Simulation summary

Crystal & Symmetry & System & Functional & Result \\
\hline
BaPd & P63/mmc & (10-10) surface & r2SCAN meta-GGA & specific surface energy 0.55 J m⁻² \\
TbNiSi2 & Cmcm & - & r2SCAN meta-GGA & r2SCAN square-wire resistivity ρ (w = 8 nm, T = 300 K) 28.9 μΩ·cm \\
TlYTe2 & R-3m & carriers: electrons & a model fitted to full electron-phonon transport (PBEsol, on bands fitted to HSE06's) & optimized power factor S²σ for electron doping (directional mean, model calibrated on full matrix elements) 23 μW/(cm K²) \\
K7Pd6Se12I & R3m & - & HSE06 hybrid DFT & computed band gap 1.40 eV \\
HgGeSe3 & C2221 & - & r2SCAN+rVV10 & G 13 GPa; Young's modulus (Y) 34 GPa \\
LaBO3 & Cmcm & - & r2SCAN, from the elastic constants & compressional wave speed in the polycrystal 6.05 km/s; shear-wave speed in the polycrystal 3.15 km/s; ΘD (elastic) 435 K \\
SrLaGaSnO6 & Pc & - & HSE06 hybrid DFT & E_form -2.52 eV/atom \\
MgZn3Sb4 & Pc & temperature: 600, bands: hse06, carriers: holes, doping: 19 & AMSET without the carriers' screening of phonons (r2SCAN's bands fitted to HSE06's, with spin-orbit coupling) & p-type carrier mobility at 600 K computed with AMSET 120 cm² V⁻¹ s⁻¹; AMSET hole mobility along the second-best axis at 600 K 71 cm² V⁻¹ s⁻¹; relative contribution of polar optical phonons to hole scattering in the pure crystal at 600 K 96 %; 1/τ_POP (holes, pure crystal, 600 K) 39.1 per ps; μh (p = 10¹⁹ cm⁻³, 600 K, AMSET) 104 cm² V⁻¹ s⁻¹; AMSET electrical conductivity at 600 K for a hole concentration of 10¹⁹ cm⁻³ 166 S/cm \\
(01-11) Sb2As surface & P-3m1 & - & r2SCAN+rVV10 & specific surface energy 0.50 J m⁻² \\
SiS2F12 & P-3 & - & HSE06 hybrid DFT & computed band gap 7.29 eV \\
Cs2CdGeTe4 & C2/c & temperature: 300 & Boltzmann equation in r2SCAN+rVV10 & r2SCAN+vdW average phonon linewidth-to-frequency ratio at 300 K 11.9 % \\
BaCdTe2 & C2/c & temperature: 300 & Boltzmann equation in PET-MAD, on a structure that the potential relaxed and DFT didn't & directionally averaged lattice contribution to the thermal conductivity at 300 K (MLFF + BTE) 0.34 W/mK; κL along the highest-κL direction (BTE, MLIP, 300 K) 0.41 W/mK; MLIP-BTE phonon thermal conductivity at 300 K, minimised over all directions 0.29 W/mK; MLIP-based Boltzmann-transport lattice thermal conductivity anisotropy (highest/lowest direction) at 300 K 1.43; average lattice thermal conductivity without isotope scattering at 300 K from the Boltzmann transport equation with a machine-learned interatomic potential 0.34 W/mK; average phonon linewidth as a percentage of frequency at 300 K from a BTE calculation with a machine learning potential (MLP) 5.41 % \\
InGeS & R-3m & - & r2SCAN+rVV10 & density 4.81 g/cc; formation energy ΔEcp relative to the most competing phases 22 meV/atom; atomisation energy per atom 3.72 eV/atom \\
CuAuWTe4 & P-42c & temperature: 300 & r2SCAN meta-GGA & largest principal value of the r2SCAN BTE lattice thermal conductivity tensor at 300 K 2.18 W/mK; average LTC at 300 K excluding isotope scattering, from r2SCAN Boltzmann transport calculations 1.66 W/mK; four-phonon scattering rate of heat-carrying phonons normalized to their total rate at 300 K (Boltzmann equation, r2SCAN functional) 9.5 %; phonon MFP at 50% of cumulative κL at 300 K from the Boltzmann transport equation with r2SCAN 43.2 nm; lattice thermal conductivity along the a axis at 300 K from the Boltzmann transport equation with r2SCAN 1.38 W/mK; lattice thermal conductivity along the b axis at 300 K (BTE, r2SCAN) 1.38 W/mK \\
(114) HgBeTe2 surface & I-42d & - & r2SCAN meta-GGA & specific surface energy 0.36 J m⁻² \\
CuAu3Ga2Al2Te8 & P2 & - & strained cells' levels (r2SCAN, without spin-orbit coupling) & valence-band deformation potential 2.0 eV \\
Bi3Al5O12 & Ia-3d & - & HSE06 hybrid DFT & computed Eg (direct) 4.59 eV \\
Ge(SeO3)2 & P-3 & - & r2SCAN+rVV10 & bulk modulus B0 37 GPa \\
CuHg3GaTe5 & C2221 & - & r2SCAN+rVV10 & density 7.26 g/cc; formation energy ΔEcp relative to the most competing phases 15 meV/atom; atomisation energy per atom 2.40 eV/atom \\
Y2CS & P63/mmc & - & AMSET (on HSE06's bands) & electron mobility (μe) in the PD 311.8 cm² V⁻¹ s⁻¹; μh (photodiode) 128.5 cm² V⁻¹ s⁻¹ \\
Sr4Ga2Al3Ge18 & P23 & - & r2SCAN meta-GGA & bulk modulus B0 58 GPa \\
(210) Ba4CdSb3O12 surface & Im-3m & - & DFT (PBEsol) & specific surface energy 0.81 J m⁻² \\
Sr2LaY2Se4I2 & P-3m1 & - & r2SCAN+rVV10 & G 17 GPa; Young's modulus (Y) 44 GPa \\
OsIr3Al4 & Im-3m & - & DFT (PBEsol) & bulk modulus B0 251 GPa \\
ordered Hg0.5Cd0.5AsP & C2221 & - & r2SCAN+rVV10 & V/N 23.3 Å³ per atom \\
CsSbTe4 & P-1 & - & r2SCAN+rVV10 & E_form -0.40 eV/atom \\
ordered Zr0.25Ti0.75B2 & P6/mmm & - & r2SCAN meta-GGA & r2SCAN square-wire resistivity ρ (w = 8 nm, T = 300 K) 26.6 μΩ·cm \\
(101) AuGaTe2 surface & I-42d & - & r2SCAN meta-GGA & specific surface energy 0.22 J m⁻² \\
Pd6PH3 & P4mm & - & DFT (PBEsol) & ω_log 27.1 meV; London magnetic penetration depth of the defect-free crystal 53 nm; superconducting coherence length in the clean limit 1400 nm; λ⟨ω²⟩ 830 meV² \\
Sr2Hf3O8 & C2/m & - & r2SCAN meta-GGA & E_form -3.62 eV/atom \\
HgBS & P-3m1 & - & r2SCAN+rVV10 & V/N 17.4 Å³ per atom \\
DyVO4 & I41/a & - & r2SCAN meta-GGA & static k value 15.4 \\